Compound  Symmetry  Case  Theory  Remark  Result  lab value
hexagonal Ta5MoN6  P-6  -  PET-OMAD-S (machine-learned potential)  -  modulus of rigidity (Hill average) 167.9 GPa; Young's modulus (Voigt–Reuss–Hill average) 424.7 GPa; c11 482.6 GPa; c12 230.3 GPa; c13 164.6 GPa; c33 632.2 GPa  -
hexagonal HfAgIn  P63/mmc  -  MACE-MPA-0 (machine-learned potential)  -  modulus of rigidity (Hill average) 52.10 GPa; Young's modulus (Voigt–Reuss–Hill average) 133.8 GPa; c11 176.4 GPa; c12 76.17 GPa; c13 64.76 GPa; c33 166.3 GPa  -
monoclinic Sn3STe2  Cm  -  PBEsol  -  modulus of rigidity (Hill average) 27.07 GPa; Young's modulus (Voigt–Reuss–Hill average) 67.03 GPa; VRH Poisson's ratio 0.238; longitudinal acoustic velocity (polycrystalline average) 3.545 km/s; vt (polycrystal) 2.079 km/s; θD^el 224.8 K  -
monoclinic Sc2TiC2  C2/c  -  MACE-MPA-0 (machine-learned potential)  -  modulus of rigidity (Hill average) 79.59 GPa; Young's modulus (Voigt–Reuss–Hill average) 195.3 GPa; VRH Poisson's ratio 0.227; longitudinal acoustic velocity (polycrystalline average) 7.755 km/s; vt (polycrystal) 4.608 km/s; θD^el 625.3 K  -
rhombohedral KBiSTe  R3m  -  PET-OMat-S+D3(BJ) (machine-learned potential)  -  modulus of rigidity (Hill average) 19.08 GPa; Young's modulus (Voigt–Reuss–Hill average) 48.27 GPa; c11 63.70 GPa; c12 18.80 GPa; c13 23.39 GPa; c33 49.98 GPa  -
tetragonal Mg2ZrCu  P4/mmm  -  SevenNet-0 (machine-learned potential)  doubtful: it relaxed to a cell whose proportions differ from the given one's by over 8%  modulus of rigidity (Hill average) 18.78 GPa; Young's modulus (Voigt–Reuss–Hill average) 51.54 GPa; c11 74.90 GPa; c12 56.49 GPa; c13 67.70 GPa; c33 90.02 GPa  -
rhombohedral Sn2Ge3SiN8  R3m  -  PBEsol  -  modulus of rigidity (Hill average) 128.5 GPa; Young's modulus (Voigt–Reuss–Hill average) 321.8 GPa; c11 412.4 GPa; c12 135.7 GPa; c13 102.5 GPa  -
monoclinic Ba2La2O2S3  C2/m  -  MACE-MPA-0 (machine-learned potential)  -  modulus of rigidity (Hill average) 16.48 GPa; Young's modulus (Voigt–Reuss–Hill average) 42.24 GPa; VRH Poisson's ratio 0.282; longitudinal acoustic velocity (polycrystalline average) 3.359 km/s; vt (polycrystal) 1.851 km/s; θD^el 207.0 K  -
monoclinic YLuGa2Te6  Cm  -  rVV10  -  modulus of rigidity (Hill average) 12.47 GPa; Young's modulus (Voigt–Reuss–Hill average) 32.49 GPa; maximum phonon frequency at Γ (simulation cell) 205.9 cm-1; energy relative to the composition-weighted average of LuGaTe3 and YGaTe3 in their Cmc21 forms 0.241 meV/atom; VRH Poisson's ratio 0.302  -
rhombohedral YGa3O6  R3  -  PBEsol  -  modulus of rigidity (Hill average) 70.40 GPa; Young's modulus (Voigt–Reuss–Hill average) 186.7 GPa; maximum phonon frequency at Γ (simulation cell) 657.0 cm-1; energy relative to the composition-weighted average of Ga2O3 and Y2O3 in their R-3c forms 43.71 meV/atom; VRH Poisson's ratio 0.326; longitudinal acoustic velocity (polycrystalline average) 6.675 km/s  -
trigonal Ta2Nb2CN  P-3m1  -  PET-MAD-S 1.6 (machine-learned potential)  -  modulus of rigidity (Hill average) 74.66 GPa; Young's modulus (Voigt–Reuss–Hill average) 202.0 GPa; c11 373.8 GPa; c12 134.8 GPa; c13 164.3 GPa; c33 391.4 GPa  -
chalcopyrite CuGaSe2  -  at 1 GPa  r²SCAN  -  modulus of rigidity (Hill average) 32.58 GPa; Young's modulus (Voigt–Reuss–Hill average) 85.33 GPa; c11 101.4 GPa; c12 60.34 GPa; c13 61.54 GPa  -
tetragonal Hg2SnGeP4  I-4  -  MACE-MPA-0 (machine-learned potential)  -  modulus of rigidity (Hill average) 22.30 GPa; Young's modulus (Voigt–Reuss–Hill average) 60.13 GPa; c11 87.86 GPa; c12 57.09 GPa; c13 54.65 GPa; c33 86.10 GPa  -
CuSbSe  Pnma  -  PBEsol  -  modulus of rigidity (Hill average) 21.55 GPa; Young's modulus (Voigt–Reuss–Hill average) 57.74 GPa; VRH Poisson's ratio 0.340; longitudinal acoustic velocity (polycrystalline average) 3.830 km/s; vt (polycrystal) 1.888 km/s; θD^el 218.2 K  -
orthorhombic Ag2Te  Cmcm  -  PBEsol  -  modulus of rigidity (Hill average) 11.15 GPa; Young's modulus (Voigt–Reuss–Hill average) 29.88 GPa; VRH Poisson's ratio 0.340; longitudinal acoustic velocity (polycrystalline average) 2.460 km/s; vt (polycrystal) 1.210 km/s; θD^el 138.4 K  Ag2Te (α, monoclinic, P21/c): Debye temperature = 150 K (80 K)
YAgS2  P-421m  -  PET-MAD-S 1.6 (machine-learned potential)  -  modulus of rigidity (Hill average) 33.10 GPa; Young's modulus (Voigt–Reuss–Hill average) 85.84 GPa; c11 111.1 GPa; c12 56.81 GPa; c13 48.80 GPa; c33 103.7 GPa  -
PtPbBiO6  P312  -  MACE-MPA-0 (machine-learned potential)  -  modulus of rigidity (Hill average) 32.49 GPa; Young's modulus (Voigt–Reuss–Hill average) 80.18 GPa; c11 140.7 GPa; c12 65.60 GPa; c13 24.98 GPa; c33 41.76 GPa  -
tetragonal MgAg2Cu  I4/mmm  -  PET-OMAD-S (machine-learned potential)  -  modulus of rigidity (Hill average) 36.28 GPa; Young's modulus (Voigt–Reuss–Hill average) 96.34 GPa; c11 123.8 GPa; c12 77.89 GPa; c13 80.63 GPa; c33 112.9 GPa  -
monoclinic ScSb3Se4Te2  Pm  -  PET-OMat-S+D3(BJ) (machine-learned potential)  -  modulus of rigidity (Hill average) 20.05 GPa; Young's modulus (Voigt–Reuss–Hill average) 51.05 GPa; VRH Poisson's ratio 0.273  -
In3Ga2P3Sb2  R3m  -  PET-OMat-S+D3(BJ) (machine-learned potential)  -  modulus of rigidity (Hill average) 21.16 GPa; Young's modulus (Voigt–Reuss–Hill average) 56.06 GPa; c11 78.40 GPa; c12 33.95 GPa; c13 37.56 GPa; c33 111.5 GPa  -
CdSnPSb  I212121  -  PET-OMAD-S (machine-learned potential)  -  modulus of rigidity (Hill average) 19.60 GPa; Young's modulus (Voigt–Reuss–Hill average) 51.90 GPa; VRH Poisson's ratio 0.324; longitudinal acoustic velocity (polycrystalline average) 3.718 km/s; vt (polycrystal) 1.896 km/s; θD^el 205.3 K  -
BiSbTe2I2  Pm  -  MACE-MPA-0+D3(BJ) (machine-learned potential)  -  modulus of rigidity (Hill average) 13.76 GPa; Young's modulus (Voigt–Reuss–Hill average) 35.46 GPa; VRH Poisson's ratio 0.288  -
tetragonal Ga2SiS  I-42d  -  PBEsol  -  modulus of rigidity (Hill average) 37.01 GPa; Young's modulus (Voigt–Reuss–Hill average) 93.72 GPa; c11 98.46 GPa; c12 54.01 GPa; c13 48.27 GPa; c33 102.8 GPa  -
tetragonal TaPt6Al  P4/mmm  -  EAM (force field)  -  modulus of rigidity (Hill average) 43.06 GPa; Young's modulus (Voigt–Reuss–Hill average) 121.3 GPa; c11 247.1 GPa; c12 207.8 GPa; c13 204.2 GPa; c33 262.6 GPa  -